DFT results

Compound & Case & Theory & Remark & Result \\
\hline
polar orthorhombic (Pca21) Hf0.5Zr0.5O2 with C on 1.56% of the anion sites and compensating vacancies on 1.56% of the O sites & stress-free, one quasi-random Hf16Zr16CO62 cell, uniform polarization reversal through the tetragonal structure & HSE06 on r2SCAN+rVV10 geometries & - & calculated VBM–CBM gap (at the transition state) 3.98 eV \\
polar orthorhombic (Pca21) ZrO2 with N on 3.12% of the anion sites and compensating vacancies on 1.56% of the O sites & (111) film at 0% biaxial strain, Zr32O61N2 cell, uniform polarization reversal with oxygen crossing the cation planes, through Pbcm & HSE06 on r2SCAN+rVV10 geometries & - & calculated VBM–CBM gap (at the transition state) 4.10 eV \\
bilayer of GaSe-type GaInSe2 (Se-In-Ga-Se from the bottom) on SnSe2 in AbC AbbA stacking & registry given bottom first, anions in caps, strained to a shared lattice constant a & DFT (LDA) & not checked against measurements & calculated VBM–CBM gap 0.57 eV \\
SrZrO₃ perovskite (2 Na_Sr + 1 O vacancy per 8 f.u.) & unstressed, most stable arrangement identified, Pm space group & DFT (LDA) & not checked against measurements & calculated VBM–CBM gap 2.95 eV \\
tetragonal (P42/nmc) ZrO2 with Al on 12.5% of the cation sites and compensating vacancies on 3.12% of the O sites, with the dopants filling adjacent cation planes in turn, normal to the polar phase's c axis & stress-free, Zr28Al4O62 cell & r2SCAN+rVV10 & not checked against measurements & calculated VBM–CBM gap (counting any defect levels) 4.43 eV \\
polar Pca2₁ phase of ZrO₂ with 6.25 cat.% Tm and compensating vacancies on 1.56% of O sites & stress-free, single Zr₃₀Tm₂O₆₃ special quasirandom structure, collective polarization reversal through the nonpolar tetragonal intermediate & HSE06 on r2SCAN+rVV10 geometries & 4f levels left out & calculated VBM–CBM gap (at the transition state) 5.21 eV \\
a parallel bilayer of MgBr2 on ZrSe2 in AbC BcA stacking & sites lettered from the bottom, anions in capitals, strained to a common lattice & optB86b-vdW & not checked against measurements & calculated VBM–CBM gap 0.47 eV \\
perovskite SrTiO3 with 2 Na for Sr and 2 Ta for Ti in 8 formula units & one quasi-random cell, stress-free, space group Cm & r2SCAN+rVV10 & not checked against measurements & calculated VBM–CBM gap 2.54 eV \\
wurtzite ZnO alloyed with Mn at 25% of the cation sites & zero external stress, single Zn₃₆Mn₁₂O₄₈ SQS cell, concerted ferroelectric switching via layered hexagonal geometry & HSE06 on r2SCAN+rVV10 geometries & an electronic state is unsure; a structure has almost no gap, so the k-mesh may be too coarse & calculated VBM–CBM gap (at the transition state) 0.94 eV \\
an NbOI2-type monolayer of TaOI2 & relaxed from a polar start & DFT-PBEsol & not checked against measurements; it has no polar well & calculated VBM–CBM gap 0.91 eV \\
HfO₂:Ga,V (9.38 and 9.38 cat%, respectively) in the monoclinic P21/c phase & cell and ions relaxed to zero stress, single Hf₂₆Ga₃V₃O₆₄ SQS cell & DFT-HSE06 & not checked against measurements & calculated VBM–CBM gap (counting any defect levels) 3.62 eV \\
antipolar orthorhombic (Pbca) HfO2 with N on 1.56% of the anion sites and H on 1.56% of the anion sites & Hf₃₂O₆₂NH supercell, zero stress & HSE06 on r2SCAN+rVV10 geometries & not checked against measurements & calculated VBM–CBM gap (counting any defect levels) 5.32 eV \\